## W2HfMoS4Se4 [Pm]
optB86b-vdW results
remark: doubtful: it includes the strain energy of another functional's geometry
energy of mixing from WMoS2Se2 and WHfS2Se2 in the Pm structure: -2.440 meV/atom